{"formula": "CdCl2 on HfSe3", "xc": "HSE06 with r²SCAN's spin-orbit shift", "computed band gap of the bottom layer [eV]": 1.05, "computed band gap of the top layer [eV]": 5.39}
{"formula": "bilayer with SbI3 on top of antimonene", "xc": "HSE06 with r²SCAN's spin-orbit shift", "computed band gap of the bottom layer [eV]": 1.47, "computed band gap of the top layer [eV]": 2.42}
{"formula": "bilayer with WSi2N4 on top of WSeTe", "xc": "HSE06 with r²SCAN's spin-orbit shift", "computed band gap of the bottom layer [eV]": 1.49, "computed band gap of the top layer [eV]": 2.73}
{"formula": "bilayer with SnS2 on top of GaGeTe", "xc": "HSE06 with r²SCAN's spin-orbit shift", "remark": "unreliable, as it has next to no gap", "computed band gap of the bottom layer [eV]": 1.58, "computed band gap of the top layer [eV]": 2.46}